hexagonal Gd₆CoTe₂ [P6̄2m], uniaxially strained by -3% along [0001], zero transverse strain
functional: HSE06 hybrid DFT
remark: doubtful
computed bandgap energy: 0.00 eV

orthorhombic In₂Se [Fmm2], at a pressure of 3 GPa
functional: PET-OMat-S (machine-learned potential)
remark: doubtful: it relaxed to a cell whose proportions differ from the given one's by over 8%
volume per atom: 26.0 Å³/atom

rhombohedral La₃Au₃Bi₂AsH₃ [R3]
functional: SCAN
volume per atom: 20.5 Å³/atom

Pb3Hg5S7Se [P3m1]
functional: B3LYP
remark: doubtful
computed minimum vertical band gap: 0.945 eV

cubic ordered Ta₀.₂₅Nb₀.₇₅C [Pm3̄m]
functional: PET-MAD-S 1.6 (machine-learned potential)
lowest Γ-point phonon frequency excluding acoustic modes (imaginary reported as negative): -76.36 cm-1

orthorhombic ordered ZnGa₀.₅Al₀.₅ [Pmma]
functional: HSE06 hybrid DFT
computed bandgap energy: 0.00 eV

tetragonal Zn₂GeTe₄ [I4̄2m]
functional: PET-OMAD-S (machine-learned potential)
elastic tensor component C44: 26.33 GPa
Poisson's ratio (Voigt–Reuss–Hill average): 0.247
polycrystalline longitudinal sound velocity: 3.084 km/s
v_t (polycrystal): 1.787 km/s
Debye characteristic temperature from elastic data: 190.8 K

C42H24N16O2 [P-1]
functional: TPSSh
computed bandgap energy: 0.16 eV

rhombohedral ordered Na₀.₈Cs₀.₂H [R3̄m]
functional: PET-MAD-S 1.6 (machine-learned potential)
lowest Γ-point phonon frequency excluding acoustic modes (imaginary reported as negative): 49.23 cm-1

Mg4ZnS5 [R-3m]
functional: DFT (PBEsol)
remark: without LO-TO splitting
ω_max(Γ): 393 cm-1

CrNi8 [I4/mmm]
functional: PET-OMat-S (machine-learned potential)
lowest Γ-point phonon frequency excluding acoustic modes (imaginary reported as negative): 177.5 cm-1

Li4BaAs2 [R-3m]
functional: r2SCAN meta-GGA
volume per atom: 20.5 Å³/atom